DFT results

crystal  space group  functional  remark  highest Γ-point phonon frequency [1/cm]
CsNaLi2Te2  P4mm  PET-OMat-S (machine-learned potential)  without LO-TO splitting  340